{"compound": "Al3Ga2O8", "space_group": "C2/m", "method": "r²SCAN", "average phonon frequency of the Ga atoms [1/cm]": 230, "average phonon frequency of the Al atoms [1/cm]": 387, "average phonon frequency of the O atoms [1/cm]": 499}
{"compound": "InSeO3F", "space_group": "P-1", "method": "r²SCAN", "average phonon frequency of the In atoms [1/cm]": 170, "average phonon frequency of the Se atoms [1/cm]": 257, "average phonon frequency of the O atoms [1/cm]": 437, "average phonon frequency of the F atoms [1/cm]": 258}